[G₀W₀@r²SCAN] HfSmF7 [P2_1/c] (remark: 4f levels left out): lowest direct QP gap from one-shot GW starting from r2SCAN = 11.80 eV, offset of the smallest direct gap above the band gap in G0W0 starting from r2SCAN = 0.00 eV
[G₀W₀@r²SCAN] Hf3Ca2O8 [C2/m], start: r²SCAN: lowest direct QP gap from one-shot GW starting from r2SCAN = 6.79 eV, offset of the smallest direct gap above the band gap in G0W0 starting from r2SCAN = 0.15 eV
[G₀W₀@r²SCAN] pyrite-type PtP2 [Pa-3], start: r²SCAN: lowest direct QP gap from one-shot GW starting from r2SCAN = 2.05 eV, offset of the smallest direct gap above the band gap in G0W0 starting from r2SCAN = 0.40 eV
[G₀W₀@r²SCAN] TiLaNaO4 [P4/nmm], start: r²SCAN: lowest direct QP gap from one-shot GW starting from r2SCAN = 4.95 eV, offset of the smallest direct gap above the band gap in G0W0 starting from r2SCAN = 0.12 eV
[G₀W₀@r²SCAN] NdSb3Se6 [P2_1/m], start: r²SCAN (remark: 4f levels left out): lowest direct QP gap from one-shot GW starting from r2SCAN = 1.31 eV, offset of the smallest direct gap above the band gap in G0W0 starting from r2SCAN = 0.09 eV
[G₀W₀@r²SCAN] orthorhombic Ta2Bi2CaO9, start: r²SCAN: lowest direct QP gap from one-shot GW starting from r2SCAN = 4.74 eV, offset of the smallest direct gap above the band gap in G0W0 starting from r2SCAN = 0.03 eV
[G₀W₀@r²SCAN] La3NdHf4O14 [R-3m] (remark: 4f levels left out): lowest direct QP gap from one-shot GW starting from r2SCAN = 6.38 eV, offset of the smallest direct gap above the band gap in G0W0 starting from r2SCAN = 0.01 eV
[G₀W₀@r²SCAN] ZrCaN2 [R-3m], start: r²SCAN: lowest direct QP gap from one-shot GW starting from r2SCAN = 2.18 eV, offset of the smallest direct gap above the band gap in G0W0 starting from r2SCAN = 0.69 eV
[G₀W₀@r²SCAN] ordered Hf0.5Zr0.5O2 [P-1], start: r²SCAN: lowest direct QP gap from one-shot GW starting from r2SCAN = 5.86 eV, offset of the smallest direct gap above the band gap in G0W0 starting from r2SCAN = 0.06 eV
[G₀W₀@r²SCAN] InZnAsTe [R3m], start: r²SCAN: lowest direct QP gap from one-shot GW starting from r2SCAN = 1.11 eV, offset of the smallest direct gap above the band gap in G0W0 starting from r2SCAN = 0.00 eV
[G₀W₀@r²SCAN] R-Nb2O5, start: r²SCAN: lowest direct QP gap from one-shot GW starting from r2SCAN = 4.73 eV, offset of the smallest direct gap above the band gap in G0W0 starting from r2SCAN = 0.64 eV [experiment: Nb2O5 (orthorhombic, Pbam): band gap = 3.5 eV]
[G₀W₀@r²SCAN] ordered Sr1.5Ca0.5NI [Cm], start: r²SCAN: lowest direct QP gap from one-shot GW starting from r2SCAN = 3.22 eV, offset of the smallest direct gap above the band gap in G0W0 starting from r2SCAN = 0.07 eV
[G₀W₀@r²SCAN] Rh2O3(II)-type Ga2O3, start: r²SCAN: lowest direct QP gap from one-shot GW starting from r2SCAN = 5.15 eV, offset of the smallest direct gap above the band gap in G0W0 starting from r2SCAN = 0.19 eV [experiment: Ga2O3 (β, C2/m): smallest direct gap = 4.9 eV (ARPES)]
[G₀W₀@r²SCAN] VO5As [P2_1/c], start: r²SCAN: lowest direct QP gap from one-shot GW starting from r2SCAN = 4.41 eV, offset of the smallest direct gap above the band gap in G0W0 starting from r2SCAN = 0.02 eV
[G₀W₀@r²SCAN] pyrochlore Zr2Y2O7, start: r²SCAN: lowest direct QP gap from one-shot GW starting from r2SCAN = 4.98 eV, offset of the smallest direct gap above the band gap in G0W0 starting from r2SCAN = 0.04 eV
[G₀W₀@r²SCAN] GaInTe3 [Cc], start: r²SCAN: lowest direct QP gap from one-shot GW starting from r2SCAN = 1.64 eV, offset of the smallest direct gap above the band gap in G0W0 starting from r2SCAN = 0.02 eV